At the r2SCAN level, an O atom (bonded to 4 In; 3.13 Å from the defect) at interstitial H (charge -1; as a hydroxyl; nearest metals In at 2.3 Å, In at 2.6 Å, In at 2.7 Å, In at 2.9 Å and In at 3.0 Å) in In2O3 in the amorphous phase (remark: such values missed their lab check; a learned potential made the glass; metals trap two of the electrons, and in HSE06 such forms are almost never as stable as charge +1; includes a lasting rearrangement of the glass) shows a ¹⁷O quadrupole coupling constant (C_Q) of 3.17 MHz and an asymmetry η_Q of the quadrupole coupling tensor of 0.18.

According to HSE06, the La_Hf-V_O complex in ordered Hf0.5Zr0.5O2 in Pc (ordered phase of the alloy, minimum-energy defect configuration at each q) (remark: not checked against measurements) has a relaxation volume in charge state +1 with the Fermi level at the valence band maximum of 9.0 Å3, a relaxation volume ΔV_rel of the +1 charge state, Fermi energy at the conduction band edge of 10.8 Å3, a strain derivative of the defect formation energy, dE_f/dε, for biaxial tension in the (001) plane, q = +1, E_F at the VBM of -129 meV/% and a formation energy change per unit tensile strain under [100] uniaxial stress, q = +1, E_F at the valence band maximum of -81 meV/%.